First-principles data

An ordered monolayer of the phosphonic acid C8H19O3P (R-PO(OH)2 → RPO3H* + H*, R = octyl, H* on a surface anion) on bare (-111)-oriented monoclinic HfO2 surface (1-molecule cell, 2.29 molecules/nm²) was studied in optB88-vdW on rev-vdW-DF2 geometries (remark: this kind of calculation missed its lab check; such changes were mostly too negative; protons moved, so the layer isn't quite the equation's product), where its work function change upon coating (vacuum level shift, no band bending) equals -1.28 eV.
An In atom (neighbours O at 2.17, 2.18, 2.20, 2.24 and 2.26 Å; nearest metal In at 3.17 Å; 1.98 Å from the defect) at an O vacancy (charge +1; the missing O was bonded to 3 In; nearest metals In at 1.9 Å, In at 2.0 Å, In at 2.9 Å, In at 3.6 Å and In at 3.7 Å) in non-crystalline In2O3 was studied in LAK on r2SCAN geometries (remark: not checked against measurements; a learned potential made the glass; it may ionize in a larger cell; the isotropic part lacks core polarization; this form is never the stable one in HSE06), where its ¹¹⁵In isotropic hyperfine coupling constant equals 1306 MHz, its ¹¹⁵In HFCC (smallest-magnitude principal component) equals 1263 MHz, its intermediate-magnitude principal value of the ¹¹⁵In hyperfine tensor equals 1267 MHz and its A_max(¹¹⁵In) (hyperfine principal value of largest magnitude) equals 1388 MHz.
Cu (space group Fm-3m) (relaxed [100] tensile loading at a fixed hydrostatic pressure of 4 GPa, with the pressurized crystal as the stress and strain reference) was studied in r2SCAN meta-GGA (remark: past the first instability in r2SCAN), where its H(ε = 25%) − H(ε = 0) in tension equals 227.7 meV per atom, its H(ε = 27.5%) − H(ε = 0) in tension equals 271.0 meV per atom, its H(ε = 30%) − H(ε = 0) in tension equals 316.5 meV per atom, its H(ε = 32.5%) − H(ε = 0) in tension equals 363.3 meV per atom, its H(ε = 35%) − H(ε = 0) in tension equals 411.0 meV per atom and its H(ε = 37.5%) − H(ε = 0) in tension equals 458.9 meV per atom.
Within ωB97M-V//PBE0-D3(BJ), the gas-phase reaction MoI3 + SiH4 → MoHI2 + SiH3I (remark: not checked against measurements; the saddle lies below the separated products; oxidative addition wasn't searched) is found to have a ΔH^‡ at 298 K for one step, referenced to isolated reactants of 44.7 kJ mol⁻¹, a ΔG‡ (298 K, 1 bar), one step, relative to separated reactants of 88 kJ mol⁻¹, a ΔG‡ (500 K, 1 bar), one step, relative to separated reactants of 117 kJ mol⁻¹ and a ΔG‡ (700 K, 1 bar), one step, relative to separated reactants of 147 kJ mol⁻¹.
gaseous CO(OH)2 (name: carbonic acid) was studied in B2GP-PLYP-D3(BJ)//ωB97X-D3(BJ), where its IP_vert equals 11.70 eV and its IE_ad equals 11.15 eV.
the surface dissociation step SiH3F* + * → SiH3* + F* on Co/Si-terminated CoSi(100) was studied in harmonic transition-state theory on optB88-vdW//rev-vdW-DF2 (remark: the same calculation in rev-vdW-DF2 missed its lab check on barriers; the saddle has no imaginary mode on a rigid slab; it probably has a faster way to split), where its log10(k_f/s⁻¹) at 200 °C equals 8.5, its log10(k_f/s⁻¹) at 300 °C equals 9.1, its log10(k_f/s⁻¹) at 400 °C equals 9.6, its common logarithm of the rate constant of the back reaction in s⁻¹ per site, at 300 °C and unit coverages equals 9.6 and its log10 of the reactive sticking probability at 300 °C equals 0.0.
one Ni atom on free-standing monolayer 1H-WSe2 with O in place of one Se of the upper face was studied in rev-vdW-DF2 on r2SCAN+rVV10 geometries (remark: not checked against measurements), where its activation energy for passing through the sheet from above, starting from the landing site equals 2.02 eV and its penetration barrier from below, relative to the landing site equals 2.36 eV.
The etch step *Ga + *OH + HI(g) → *Ga-I + H2O(g) (HI turning OH into H2O, with its I going to Ga) on OH-covered amorphous InGaZnO4 (6.9 nm⁻²) (1.16 nm² surface cell) was studied in r2SCAN+rVV10 (remark: one patch of a glass that a learned potential made; the surface is metastable, as it has a lower form), where its zero-point correction to the adsorption energy before reaction equals 0.05 eV and its zero-point energy correction to the reaction energy, from separated reactants to separated products equals 0.07 eV.
Within transition-state theory on r2SCAN+rVV10 with RPBE's prefactor, a single Ru adatom on Co(0001) with Ge in a quarter of its top layer (remark: not checked against measurements; functionals disagree on its spin; the added element's arrangement is assumed) is found to have a hop frequency per pathway in the easiest direction at 25 °C of 3.2e+06 s⁻¹, a hop frequency per pathway in the easiest direction at 100 °C of 4.2e+07 s⁻¹, a hop frequency per pathway in the easiest direction at 250 °C of 8e+08 s⁻¹ and a hop frequency per pathway in the easiest direction at 400 °C of 4.1e+09 s⁻¹.
Within ωB97M-V//r2SCAN+rVV10, the reaction [C2H3O2]* + MoO2Cl2 → Cl* + [C2H3O2]MoO2Cl* at a full inhibitor layer of acetic acid (bound by AcOH + OH* → C2H3O2* + H2O; 3.9 per nm²), less one molecule per cell, on amorphous Ta2O5 with 4.7×10¹⁴ OH/cm² (1.27 nm² supercell) (remark: not checked against measurements; one patch of a glass that a learned potential made; the slab has a lower form) is found to have a transition-state energy relative to the separated reactants of -1.14 eV and an energy barrier with respect to the adsorbed state of 0.67 eV.
Within PBE0-D3(BJ)/SMD//B3LYP-D4 with no outer waters, the aqueous conversion of [In(CHN4)(H2O)5]²⁺ (octahedral, singlet, ligand bound by 1 ring N) to [In(CHN4)(H2O)6]²⁺ (pentagonal bipyramidal, singlet, ligand bound by 1 ring N) (balanced by liquid water; ligand, in any protonation state: tetrazolate) (remark: not checked against measurements) is found to have a standard Gibbs free energy change at 25 °C of 16.1 kJ mol⁻¹.
Within HSE06//r2SCAN+rVV10, the reaction HCl(g) → HCl(surface, split or whole) on AlN(10-10), with one OH on each top Al and one H on each top N, after adsorbing 2.2 HCl per nm² (0.93 nm² surface cell) (remark: not checked against measurements; a rebuilt layer, which a real surface needn't reach; the starting surface has a lower form) is found to have an integral reaction energy at this coverage, averaged from zero coverage of -0.94 eV and a ΔE_r averaged over the coverage interval starting at 1.1 nm⁻² and ending at this coverage of -1.31 eV.